HISS gives the Ge dangling bond backed by Ge_2O, with added NH2, in the interface region of GeO2 on a Ge(001) substrate (0.8 Å on the germanium side of interface no. 1) (remark: one site in one model; shallow levels aren't counted; a lower structure may be missing; the passivant also bonds to other atoms; its depth differs with its charge) a single stable charge state over the full range of EF in the Ge gap of 0.00 e.